triclinic GeSi38BC39As in P1 / r2SCAN / formation energy: -0.2 eV atom⁻¹
anti-Ruddlesden-Popper Sr4Sb2O in I4/mmm / r2SCAN+rVV10 / D_calc: 4.78 g/cm3 / signed distance to the hull of all other phases (positive above): -77 meV per atom / atomisation energy per atom: 4.15 eV atom⁻¹
chalcopyrite In0.5Al0.5As / r2SCAN / total magnetic moment per atom: 0.0 μB per atom
Mg3BeB16 in Pm / r2SCAN+rVV10 / D_calc: 2.38 g/cm3 / signed distance to the hull of all other phases (positive above): 79 meV per atom / atomisation energy per atom: 5.59 eV atom⁻¹
trigonal Ni43Au14Al2 intermetallic in P-3 / r2SCAN / volume: 12 Å^3/atom
K2B3N4H in P21/c / HSE06 / theoretical Eg (direct): 3.27 eV
NiVO4 in Cmcm / r2SCAN+U / formation energy: -1.7 eV atom⁻¹
orthorhombic Y2HfO5 (yttrium hafnium oxide) in Pnma / r2SCAN / D_calc: 6.61 g/cm3 / signed distance to the hull of all other phases (positive above): 33 meV per atom / atomisation energy per atom: 7.44 eV atom⁻¹
trigonal Zr2GeO6 in P321 / r2SCAN / volume: 11 Å^3/atom
orthorhombic K3W3O10 (potassium tungsten oxide) in Cmcm, (010) face / r2SCAN / r2SCAN molecular adsorption energy of H2: -0.05 eV
trigonal V2CdC (vanadium cadmium carbide) in P-3m1, (0001) face / r2SCAN / work function: 4.5 eV
Li3AlVS4 in P21/m / r2SCAN+rVV10 / max. atomic moment: 2.44 μB / μ_0M_s: 0.00 T / energy of the lowest non-ferromagnetic order relative to the ferromagnetic state: -26 meV per magnetic atom
trigonal YCu2ScSe4 (yttrium copper scandium selenide) in P3m1 / HSE06 / volume: 22 Å^3/atom
tetragonal Ti4W8Au3 intermetallic in I4/mmm / PBEsol / total magnetic moment per atom: 0.0 μB per atom
orthorhombic CoBeP (cobalt beryllium phosphide) in Pnma / r2SCAN / D_calc: 5.04 g/cm3 / atomisation energy per atom: 4.38 eV atom⁻¹ / density of states at the Fermi level: 0.415 per eV per atom
MgS in P4/m, (100) surface / r2SCAN / surface energy γ: 0.7 J m⁻²
tetragonal Be4HfO6 (beryllium hafnium oxide) in I-42m / r2SCAN / total magnetic moment per atom: 0.0 μB per atom
monoclinic TlCaF5·H2O in Cm / r2SCAN+rVV10 / total magnetic moment per atom: 0.0 μB per atom
orthorhombic RbNaCdTe2 (rubidium sodium cadmium telluride) in Cmc2_1 / r2SCAN+rVV10 / volume: 34 Å^3/atom
tetragonal Mg5Rh4Hg2 intermetallic in P4/mmm / r2SCAN / total magnetic moment per atom: 0.0 μB per atom
monoclinic Hf5O9S in P2_1/c / r2SCAN / shear modulus G: 85 GPa / Young's modulus E: 224 GPa
tetragonal HfNi4Si2 (hafnium nickel silicide) in P4_2/mnm, interstitial C / r2SCAN / binding energy Eb of one inserted C atom: -1.72 eV / volume occupied by a single inserted C atom: 8.1 Å3 / total magnetic moment of the cell with one extra C atom relative to the pristine cell: 0.00 μB
Ta6C5 in C2/m / r2SCAN / total magnetic moment per atom: 0.0 μB per atom
Er6Ge2SiS14 in P3 / r2SCAN (remark: 4f levels left out) / theoretical Eg (direct): 1.68 eV
triclinic Y7GeVW7O32 in P1 / r2SCAN+U (remark: the magnetic order is undecided) / total magnetic moment per atom: 0.2 μB per atom
tetragonal Ag3InF6 (silver indium fluoride) in P4_2/mcm / r2SCAN+rVV10 / volume: 14 Å^3/atom
scheelite SrWO4 in I41/a / r2SCAN / high-frequency dielectric constant ε∞ (r2SCAN): 3.34
rhombohedral Pd2PtCu4 intermetallic in R-3m / r2SCAN / signed distance to the hull of all other phases (positive above): 73 meV per atom
orthorhombic tantala (Ta2O5) in Imma / r2SCAN+rVV10 / B0: 100 GPa
cubic Ni7Co2O9 (nickel cobalt oxide) in Fm-3m / r2SCAN / formation energy: -1.1 eV atom⁻¹
InBAs2 in I-42d / r2SCAN+rVV10 / B0: 91 GPa
cubic La2Te2O7 in Fd-3m, (111) face / r2SCAN (remark: perhaps lowered by a distortion) / surface energy γ: 0.3 J m⁻²